Calculated properties

Hf5IrNi2 (Fmmm) | vdW-DF2 | DOS within ~0.4 eV of EF 1.008 states/eV per atom
K3DyV2O8 (P-3m1) | HISS (remark: not the ground state) | calculated energy gap between occupied and unoccupied states 5.816 eV | maximum atom-resolved spin moment 4.924 Bohr magnetons